Computed values

When hexagonal V2FeB6 [P6/mmm] (non-spin-polarized) is calculated with DFT (PBE), the ρ_calc is 5.40 g cm⁻³, the cohesion energy is 6.44 eV/atom and the density of states at the Fermi level is 0.39 per eV per atom. When 12R-Rb2LiFeF6 is calculated with r2SCAN+U, the ρ_calc is 4.05 g cm⁻³ and the decomposition energy (negative if stable) is -10 meV atom⁻¹. We ran DFT (PBEsol) on orthorhombic TlNbO3 [Ima2] and found that its ρ_calc is 7.62 g cm⁻³. When half-Heusler TiNiSi is calculated with r2SCAN meta-GGA, the ρ_calc is 5.26 g cm⁻³, the decomposition energy (negative if stable) is 47 meV atom⁻¹ and the cohesion energy is 5.49 eV/atom.